Simulation summary

According to DFT-HSE06, beryllium substituting for palladium (Be_Pd) in MoSi2-type PdTi2 in I4/mmm, no. 139 (1 out of 9) (remark: doubtful: it includes the strain energy of another functional's geometry) has an energy of substitution of 1.62 eV. According to r2SCAN+rVV10, a zinc atom occupying a boron lattice site in BaB<sub>2</sub>VO<sub>6</sub> in R-3 (substituted fraction x = 1/8) has an energy of substitution of 3.97 eV. According to DFT-r2SCAN, silver substituting for palladium (Ag_Pd) (4-fold site) in Pd3PtSi4Sr2 in C222, no. 21 (1 out of 9) has an energy of substitution of 1.44 eV. At the DFT-PBEsol level, hafnium substituting for niobium (Hf_Nb) in NbTa in Fd-3m, no. 227 (1 out of 16) shows an energy of substitution of 0.27 eV. According to DFT-r2SCAN, copper substituting for cobalt (Cu_Co) in CoFeMn2N4 in I-4, no. 82 (1 out of 4) has an energy of substitution of 0.75 eV. At the PET-OMAD-S (machine-learned potential) level, antimony substituting for bismuth (Sb_Bi) in BiPdTi6 in Pm-3, no. 200 (1 out of 4) shows an energy of substitution of -1.03 eV. According to DFT-r2SCAN, phosphorus substituting for sulfur (P_S) in Ag2CuS4Sb in I-42m, no. 121 (1 out of 16) has an energy of substitution of 1.07 eV. At the rev-vdW-DF2 level, zinc substituting for indium (Zn_In) in BiInO4 in P2/c, no. 13 (1 out of 4) (remark: doubtful: it includes the strain energy of another functional's geometry) shows an energy of substitution of 2.54 eV.